First-principles data

| Compound | Space group | Case | Functional | Remark | Result | expt. |
|---|---|---|---|---|---|---|
| Sn$_{2}$SSe$_{2}$Te | Imm2 | - | r²SCAN | - | N(E) within ~0.4 eV of E$_{F}$ 0.148 states/eV per atom | - |
| rubidium calcium trifluoride | P4/mbm | - | SCAN+rVV10 | - | electron effective mass m* 0.51 m₀ | - |
| NbAgIn$_{2}$ | P4/mmm | lithium dopant on a silver site (Li$_\text{Ag}$), 1 in 8 | N12 | - | N(E) within ~0.4 eV of E$_{F}$ 0.408 states/eV per atom | - |
| MnFe$_{2}$Al | I4/mmm | cadmium dopant on an aluminum site (Cd$_\text{Al}$), 1 in 8 | GGA-PBEsol | doubtful: the moment doesn't fit the electron count, so bands are partly filled on this k-mesh | total spin magnetic moment of the cell 0.702 Bohr magnetons; maximum spin magnetic moment on a single atom 2.232 Bohr magnetons | - |
| Cr3Si-type V$_{3}$Pt | - | bismuth dopant on a vanadium site (Bi$_\text{V}$), 1 in 24 | HISS | - | N(E) within ~0.4 eV of E$_{F}$ 0.523 states/eV per atom | - |
| Ta$_{4}$Nb$_{2}$TiC$_{7}$ | Cm | neutral tantalum-on-niobium antisite (Ta$_\text{Nb}$) (site 2 of 2), 42-atom cell | DFT-LDA | doubtful | N(E) within ~0.4 eV of E$_{F}$ 0.344 states/eV per atom | - |
| CrPt$_{5}$ | Cmmm | - | HSE | - | net magnetization 0.7 μB per atom | - |
| Ti$_{4}$VIr$_{3}$ | I4/mmm | (100)-oriented surface, 4.3 Å film | r²SCAN+SOC | doubtful | vacuum work function 4.4 eV | - |
| Sc$_{4}$ZrCu$_{5}$ | P4/mmm | - | r²SCAN | - | formation energy per atom -0.2 eV per atom | - |
| GeS2 | I-42d | Si substituting for Ge, 1 in 16 | HSE | - | computed largest energy gap near the Fermi level 3.796 eV; computed HOMO-LUMO energy gap ΔE$_{HL}$ 3.796 eV | undoped GeS2 (phase not stated): band gap 3.4 eV |
| Hf$_{4}$AlC$_{2}$Te | P$\bar{6}$m2 | (11$\bar{2}$0)-oriented surface, 6.7 Å film | GGA-PBEsol | - | specific surface energy 2.1 J/m² | - |
| MoNi$_{2}$Si$_{3}$ | R3m | (11$\bar{2}$0)-oriented surface, 5.6 Å film | HSE | - | N(E) within ~0.2 eV of E$_{F}$ 0.469 states/eV per atom | - |
| Sn$_{6}$SiO$_{8}$ | I$\bar{4}$m2 | tellurium dopant on a tin site (Te$_\text{Sn}$), 1 in 12 | HSE | - | unit cell dimension c 9.554 Å; mean distance between the dopant and its 2 nearest neighbours 1.984 Å; volumetric strain based on volume per atom -0.990 % | - |
| LiTlSe$_{2}$ | I$\bar{4}$2d | (110)-oriented surface, 4.2 Å film | vdW-DF3-opt1 | - | EA 4.5 eV | - |
| Zr$_{8}$CN$_{2}$ | C2/m | (010)-oriented surface, 7.7 Å film | HSE | doubtful: it includes the strain energy of another functional's geometry | specific surface energy 2.0 J/m² | - |
| Al<sub>2</sub>GaInN<sub>4</sub> | P-42c | Ge-for-In substitution (Ge<sub>In</sub>), 1 of 4 replaced | SOGGA | - | substitutional energy 0.8 eV | - |